orthorhombic Cs2O2 (Cmce, #64)
functional: GW (G₀W₀@r2SCAN)
calculated E_gap: 3.84 eV